DFT results

trigonal Al₃Ni₂ (P-3m1), vacancy-mediated migration of lithium, on the Al sublattice, in a pair with one Al vacancy | optB86b-vdW on r2SCAN geometries (remark: the same calculation in r2SCAN missed its lab check; an upper bound) | activation energy of diffusion at a fixed vacancy concentration: 0.64 eV
cubic AlOs (Pm-3m), vacancy-mediated migration of platinum, on the Al sublattice, in a pair with one Al vacancy | PBEsol on r2SCAN geometries (remark: the same calculation in r2SCAN missed its lab check; a lower, disordered structure isn't counted; an upper bound) | activation energy of diffusion at a fixed vacancy concentration: 3.63 eV
tetragonal Nb₄N₃ (I4/mmm), vacancy-mediated migration of tin, on the Nb sublattice, in a pair with one Nb vacancy | r²SCAN (remark: this method missed its lab check) | activation energy of diffusion at a fixed vacancy concentration: 3.04 eV
cubic AlNi (Pm-3m), vacancy-mediated migration of iridium, begun from Ir on an Al site and an Al vacancy, lowest pair configuration with Ir relocated to an Ni site | r²SCAN (remark: this method missed its lab check; a lower, disordered structure isn't counted; an upper bound) | activation energy of diffusion at a fixed vacancy concentration: 1.97 eV
cubic CoSi₂ (Fm-3m), vacancy-mediated migration of bismuth, on the Si sublattice, in a pair with one Si vacancy | PBEsol on r2SCAN geometries (remark: the same calculation in r2SCAN missed its lab check) | activation energy of diffusion at a fixed vacancy concentration: 0.31 eV
cubic NiSi₂ (Fm-3m), vacancy-mediated migration of tungsten, on the Ni sublattice, in a pair with one Ni vacancy | RPBE on r2SCAN geometries (remark: the same calculation in r2SCAN missed its lab check) | activation energy of diffusion at a fixed vacancy concentration: 2.81 eV
orthorhombic Ni₂Si (Pnma), vacancy-mediated migration of bismuth, starting pair Bi_Ni–V_Ni, lowest pair with Bi at Si's site, cell axes with b < a < c | PBEsol on r2SCAN geometries (remark: the same calculation in r2SCAN missed its lab check; an upper bound) | activation energy of diffusion at a fixed vacancy concentration: 0.74 eV
ZrN (Fm-3m), Sb migration by the vacancy mechanism, on Zr's site, paired with a vacancy of Zr | RPBE on r2SCAN geometries (remark: the same calculation in r2SCAN missed its lab check) | activation energy of diffusion at a fixed vacancy concentration: 3.40 eV
ScAl (Pm-3m), Ni migration by the vacancy mechanism, on Sc's site, paired with a vacancy of Sc | RPBE on r2SCAN geometries (remark: the same calculation in r2SCAN missed its lab check; the whole cell distorts, so it may depend on the cell's size; may not be converged with the cell's size; an upper bound) | activation energy of diffusion at a fixed vacancy concentration: 1.48 eV
cubic TiN (Fm-3m), vacancy-mediated migration of beryllium, on the Ti sublattice, in a pair with one Ti vacancy | r²SCAN (remark: this method missed its lab check) | activation energy of diffusion at a fixed vacancy concentration: 2.95 eV
trigonal W₂C (P-31m), vacancy-mediated migration of gallium, on the W sublattice, in a pair with one W vacancy | RPBE on r2SCAN geometries (remark: the same calculation in r2SCAN missed its lab check) | activation energy of diffusion at a fixed vacancy concentration: 2.41 eV
Nb2N (P-31m), Ga migration by the vacancy mechanism, on Nb's site, paired with a vacancy of Nb | r²SCAN (remark: this method missed its lab check) | activation energy of diffusion at a fixed vacancy concentration: 2.73 eV
orthorhombic MoN (Pnma), vacancy-mediated migration of gold, replacing molybdenum, paired with a molybdenum vacancy, with b < c < a | PBEsol on r2SCAN geometries (remark: the same calculation in r2SCAN missed its lab check; the perfect host can distort, which makes this less sure; a structure wasn't relaxed in its final electronic state) | activation energy of diffusion at a fixed vacancy concentration: 2.46 eV
hexagonal ZrB₂ (P6/mmm), vacancy-mediated migration of tantalum, on the Zr sublattice, in a pair with one Zr vacancy | optB86b-vdW on r2SCAN geometries (remark: the same calculation in r2SCAN missed its lab check; may not be converged with the cell's size) | activation energy of diffusion at a fixed vacancy concentration: 6.50 eV
HfB2 (P6/mmm), Sn migration by the vacancy mechanism, on Hf's site, paired with a vacancy of Hf | r²SCAN (remark: this method missed its lab check; may not be converged with the cell's size; an upper bound) | activation energy of diffusion at a fixed vacancy concentration: 5.06 eV
cubic Mo₃Si (Pm-3n), vacancy-mediated migration of lanthanum, on the Mo sublattice, in a pair with one Mo vacancy | r²SCAN (remark: this method missed its lab check) | activation energy of diffusion at a fixed vacancy concentration: 1.83 eV